Sr2RhPd3Sn4 [P-4m2], tin-119 Mössbauer spectra
functional: DFT-r2SCAN
average isomer shift relative to CaSnO3 or SnO2: 1.83 mm/s

stannic oxide [Pnma], tin-119 Mössbauer spectra
functional: DFT-r2SCAN
average isomer shift relative to CaSnO3 or SnO2: 0.16 mm/s

AuSn3Sb2 [Immm], tin-119 Mössbauer spectra
functional: r2SCAN+rVV10
average isomer shift relative to CaSnO3 or SnO2: 2.64 mm/s

V12Sn3As [Pmmm], tin-119 Mössbauer spectra
functional: DFT-r2SCAN
average isomer shift relative to CaSnO3 or SnO2: 1.43 mm/s

InSn2Bi [R3m], tin-119 Mössbauer spectra
functional: r2SCAN+rVV10
average isomer shift relative to CaSnO3 or SnO2: 2.62 mm/s

SrSn3Se4 [Pm], tin-119 Mössbauer spectra
functional: r2SCAN+rVV10
average isomer shift relative to CaSnO3 or SnO2: 3.28 mm/s

Ti2Fe3Sn2 [R3m], tin-119 Mössbauer spectra
functional: DFT-r2SCAN
average isomer shift relative to CaSnO3 or SnO2: 1.44 mm/s

Sn6P2TeSe3 [C2/m], tin-119 Mössbauer spectra
functional: r2SCAN+rVV10
average isomer shift relative to CaSnO3 or SnO2: 3.17 mm/s